crystal & system & theory & remark & result \\
\hline
hydrogen interstitial close to the amorphous HfO2/amorphous InGaZn4O7 interface & amorphous HfO2 layer, 0.7 Å away from interface 2, bonded to 1 oxygen when the charge is +1, and to 1 indium and 1 zinc when it is -1 & TASK & one site in one model; shallow levels aren't counted & charge state stable throughout the band gap of amorphous InGaZn4O7 1 e \\
aqueous cleavage of the Si-H bond of Si(SiH3)3-H (a cluster model of silicon) by HF with acetic acid & direct mechanism with no adduct intermediate, 3 additional explicit waters, preformed etchant complex at 1 mol/L & r2SCAN-D4/SMD//B3LYP-D4 & this method missed its lab check & Gibbs free energy of the reactant complex relative to the separated reactants at 25 °C 26.2 kJ mol⁻¹; ΔG(separated reactants → TS) at 25 °C for Si–H rupture accompanied by Si–F formation and 5 H transfers 81.1 kJ mol⁻¹; ΔG(separated reactants → product complex) at 25 °C -13.5 kJ mol⁻¹ \\